## Cu3ZrO4 (P-1)
DFT (r2SCAN) results
remark: the magnetic order is undecided
net spin moment: 0.07 μB/atom

## FeCuGa (P6_3/mmc)
DFT (r2SCAN) results
net spin moment: 0.00 μB/atom

## Zr3Ti2Mn3 (P6/mmm)
DFT (r2SCAN) results
net spin moment: 0.11 μB/atom

## Sr2MgAlN3 (C2/c)
DFT (r2SCAN) results
net spin moment: 0.00 μB/atom

## FeInHf2O6 (P-1)
r2SCAN+U results
net spin moment: 0.00 μB/atom

## La2Mg2Te5 (Pm)
r2SCAN+rVV10 results
net spin moment: 0.00 μB/atom

## CBi (C2/m)
r2SCAN+rVV10 results
net spin moment: 0.00 μB/atom

## LaTh2Os2Ga2 (Immm)
DFT (r2SCAN) results
net spin moment: 0.00 μB/atom

## NiGaO3 (P2_1/m)
r2SCAN+U results
remark: the magnetic order is undecided
net spin moment: 0.00 μB/atom

## SrCaSi2F12 (P2)
DFT (r2SCAN) results
net spin moment: 0.00 μB/atom

## Bi2Te3 (Immm)
r2SCAN+rVV10 results
net spin moment: 0.00 μB/atom

## Be12Sb4O21 (P1)
DFT (r2SCAN) results
net spin moment: 0.00 μB/atom

## LaMnF6 (P2_1/c)
r2SCAN+U results
net spin moment: 0.00 μB/atom

## CaNi4P2 (P4_2/mnm)
DFT (r2SCAN) results
net spin moment: 0.00 μB/atom

## CuCd3O4 (C2/m)
r2SCAN+U results
net spin moment: 0.00 μB/atom

## CuMgFeRuO6 (P1)
DFT (r2SCAN) results
net spin moment: 0.00 μB/atom

## Co3TiS5 (P-3m1)
r2SCAN+rVV10 results
net spin moment: 0.03 μB/atom

## Bi2O3 (P2_12_12_1)
DFT (r2SCAN) results
net spin moment: 0.00 μB/atom

## FeCoPd3Ge3 (P-31m)
DFT (r2SCAN) results
net spin moment: 0.00 μB/atom

## α-quartz GeO2 (P3_121)
r2SCAN+rVV10 results
net spin moment: 0.00 μB/atom

## NiGaSbS4 (Pnma)
r2SCAN+rVV10 results
net spin moment: 0.00 μB/atom

## ZnMoN2 (R3m)
DFT (r2SCAN) results
net spin moment: 0.00 μB/atom

## NiBSb2 (P-4m2)
r2SCAN+rVV10 results
net spin moment: 0.00 μB/atom

## LaTaON2 (I212121)
r2SCAN+rVV10 results
net spin moment: 0.00 μB/atom